First-principles data

At the r²SCAN + T-matrix and Boltzmann transport level, B at an interstitial site (B(i)) in ZnInGaO4 [R3m] (modeled as ordered, 1 x 10^20 defects per cm^3 of charge +3, ignoring phonon scattering by free carriers, mean over all directions) (remark: this method missed its lab check on dopants that give free carriers; the defect's scattering is probably a little low; the real, disordered material conducts heat much less well) shows a κ_lat at 300 K with defect-induced IFC changes alone (defect mass set to zero) of 14.3 W m⁻¹ K⁻¹.

According to HSE06-D3//r²SCAN+rVV10, SiH2I2 adsorbed on Si(110), with one H on each top Si atom (coverage 0.80 per nm², intact) (remark: not checked against measurements) has a binding energy to the surface (negative if bound) of -0.55 eV.

According to DD-PBE0 on HSE06 geometries, Ta incorporated on the Hf sublattice paired with La incorporated on the Hf sublattice (Ta(Hf)–La(Hf)) in HfO2 [Pca21] (charge -1, spin 1/2, about C1 symmetry, nucleus: O with 1 Ta at 2.13 Å and 3 Hf at 2.14 to 2.23 Å, 2.13 Å from the atom with the most spin) (remark: the electron may be partly the host's own) has an isotropic hyperfine parameter a for ¹⁷O of -1.27 MHz, an anisotropic ¹⁷O hyperfine coupling constant b (A∥ = a + 2b) of -3.81 MHz, a ¹⁷O CQ of -1.41 MHz and a N↑ − N↓ in the atom's Voronoi cell of 0.035 electrons.

At the r²SCAN ΔSCF on r²SCAN+rVV10 geometries level, a surface O atom (bonded to 2 H and Ga; donating 2 H bonds to O; 0.1 Å below the adsorbate-free surface's top heavy atom) beside reacted MoF6 (split into F5MoO (with O from the slab, on Ga) and F (on Ga)) on hydroxyl-covered β-Ga2O3(010) slab with 5.8 terminal and 5.8 bridging OH per nm² of surface (θ = 0.73 nm⁻²) (remark: its lab check passed, but had no case like this; other products may be lower) shows a binding energy Eb of the oxygen 1s level with respect to the vacuum level of the surface without adsorbates (calibrated to one measured line) of 538.00 eV, a XPS chemical shift of O 1s from the substrate component of 2.26 eV, an O 1s initial-state shift vs. the substrate line of 1.09 eV and an O 1s core-level shift from the substrate line (final-state part only) of 1.17 eV.

According to r²SCAN+rVV10, layered hexagonal (held flat) Al0.75Sc0.25N with O on 6.25% of the anion sites and compensating vacancies on 2.08% of the cation sites (clamped to the wurtzite phase's (0001) plane at +1% biaxial strain, one quasi-random Al35Sc12N45O3 cell) has an effective coordination number of Al of 3.7, an average bond length of Al of 1.871 Å, an effective coordination number of Sc of 4.5, an average bond length of Sc of 2.049 Å, an effective coordination number of N of 3.8 and an average bond length of N of 1.909 Å.

According to HSE06 ΔSCF on r²SCAN geometries, Li at an interstitial site paired with Al incorporated on the Si sublattice (Li(i)–Al(Si)) in α-quartz SiO2 [P3221] (charge 0, atom: Li with 4 O at 1.91 to 2.00 Å, 1 Al at 2.60 Å and 1 Si at 2.61 Å, part of the defect) (remark: such values missed their lab check, which had only other elements) has a ΔEB(Li 1s) relative to Li_i (q = +1) of -1.51 eV.

According to r²SCAN, ZnO:Bi (P6_3mc, N_Bi = 5.9×10²⁰ cm⁻³, substitutional on 1.39% of the Zn sublattice) (periodic charge-neutral doping, pristine r2SCAN lattice constants, SOC not included) (remark: not checked against measurements) has a height of the Fermi level above the conduction band bottom for rigid-band doping of the pure crystal to the same free-electron density of 0.869 eV and a N(EF) of the undoped host with rigid bands filled to the same electron concentration of 1.4e+21 per eV per cm³.

According to r²SCAN+rVV10//rev-vdW-DF2, Al(CH3CH(CH2)CH3)(Cp)(ads) → Al(CH3CH(CH2)CH3)(ads) + Cp(ads) on Ni2Al3(10-11) (Al termination) (remark: this method puts whole depositions too far uphill) has a reaction energy for separately adsorbed reactants and products of -0.91 eV.

At the HSE06 level, C on Si's site next to Si on C's site in 4H-SiC [P63mc] (4H polytype, charge +1, spin 1/2, on the hexagonal site of C and the quasi-cubic site of Si, about Cs symmetry, nucleus: Si with 4 C at 1.88 to 1.90 Å, 4.84 Å from the atom with the most spin, mean of 2 alike) (remark: rough, as it's sensitive to the k-mesh; the isotropic part lacks core polarization) shows an isotropic ²⁹Si hyperfine parameter A_iso of 8.07 MHz and an A_dip(²⁹Si) (A∥ = A_iso + 2A_dip) of -4.38 MHz.

At the r²SCAN level, a C vacancy near the interface of SiO2 on the polar faces of 4H-SiC (model 3) (3.2 Å into the 4H-SiC from interface 2, the C face, (000-1), of 4H-SiC against SiO2, at a site bonded to 4 Si, Fermi level at the VBM of 4H-SiC, against graphite) (remark: one site in one model; the carrier is trapped on other atoms nearby; involves a charge that breaks a bond of the interface's own; not checked against measurements) shows a ΔHf (q = -1) of 6.61 eV and a ΔHf (q = -2) of 8.75 eV.

At the r²SCAN+rVV10//rev-vdW-DF2 level, solid Os(C14H15)(C5Me5) (C14H15 has SMILES Cc1c2c(c(C)[c-]3cccc13)CCC2) (molecular crystal, space group P-1, 2 formula units per primitive cell, hypothetical packing copied from the Ru analogue) (remark: the same calculation in rev-vdW-DF2 missed its lab check on differences between like compounds; melting and decomposition are ignored) shows a common logarithm of the equilibrium vapor pressure in Pa at 25 °C of -6.6, a common logarithm of the equilibrium vapor pressure in Pa at 125 °C of -0.5, a common logarithm of the equilibrium vapor pressure in Pa at 175 °C of 1.5, a common logarithm of the equilibrium vapor pressure in Pa at 225 °C of 3.0 and a sublimation point at 1 Torr of 468 K.

According to binary-encounter-Bethe (BEB) theory on G0W0 levels//ωB97X-D3(BJ), gaseous InCp (name: (cyclopentadienyl)indium) (remark: not checked against measurements) has an energy of the electron-impact ionisation cross-section maximum of 70 eV.